formula & symmetry & method & remark & compression modulus [GPa] \\
\hline
MnFe6Co7 & P2/m & PET-OMat-S (machine-learned potential) & - & 170 \\
GaSnBi & Cm & DFT (PBEsol) & doubtful: the k-mesh, or the interpolation on it, may be too coarse & 55 \\
BaMg2AuAg & I4mm & DFT (PBEsol) & - & 46 \\
IrNiSi & P4/nmm & DFT (PBEsol) & - & 263 \\
Au4Ag5In & C2/m & SevenNet-l3i5 (machine-learned potential) & - & 104 \\
SrZn3 & Pmmn & PET-OMAD-S (machine-learned potential) & - & 39 \\
HfTiAsP & P-3m1 & PET-MAD-S 1.6 (machine-learned potential) & - & 129 \\
Cs2TeCl4I2 & I4/mmm & DFT (PBEsol) & - & 11 \\
In2AlPSbAs & Pm & PET-OMAD-S (machine-learned potential) & - & 56 \\
InSnGaF6 & P3 & rVV10 & - & 22 \\
Sr2Zn3InGe4 & P-4m2 & DFT-LDA & - & 67 \\
Ca6HfSe6S2 & I4/mmm & DFT (r2SCAN) & - & 48 \\
Ti5In & Cmmm & PET-MAD-S 1.6 (machine-learned potential) & - & 99 \\
Ba5O4 & I4/m & DFT (PBEsol) & - & 50 \\
ordered Ba0.25Sr0.75Si2 & P-3m1 & PET-MAD-S 1.6 (machine-learned potential) & - & 53 \\
Zr3Ti2Al3 & C2 & EAM (force field) & - & 86 \\
ordered Al0.75In0.25N & Amm2 & DFT (r2SCAN) & - & 179 \\
ordered Sn0.75Si0.25O2 & Immm & SevenNet-l3i5 (machine-learned potential) & - & 185 \\
Ca3Cu4Ga4 & I-43m & DFT (PBEsol) & - & 73 \\
Mg4La2AuAg & Amm2 & DFT (PBEsol) & - & 53 \\
SrPdAuSi2 & I-4m2 & PET-MAD-S 1.6 (machine-learned potential) & - & 90 \\
SrMg2P2O8 & P-3 & DFT (PBEsol) & - & 79 \\
Ag2Al2Se3Te & C2 & PET-OMat-S (machine-learned potential) & - & 48 \\
Ag5Cu2 & R-3m & PET-OMat-S (machine-learned potential) & - & 97 \\
Nb3Ti5C8 & R3m & MACE-MPA-0 (machine-learned potential) & - & 287 \\
Sc3ZrO & Cm & DFT (PBEsol) & - & 90 \\
Ni8Pd2AlGa5 & I4/mmm & PET-OMat-S (machine-learned potential) & - & 161 \\
Ti3CuAl2 & P2/m & MACE-MPA-0 (machine-learned potential) & - & 117 \\
Sc2Mn2CoAl & C2/m & PET-OMat-S (machine-learned potential) & - & 97 \\
Na2Li2V4Se5S3 & Cm & DFT (PBEsol) & - & 74 \\
ordered YP0.75Sb0.25 & Cmmm & PET-MAD-S 1.6 (machine-learned potential) & - & 76 \\
NaBaAgSnSe4 & I-4 & PET-MAD-S 1.6 (machine-learned potential) & - & 32 \\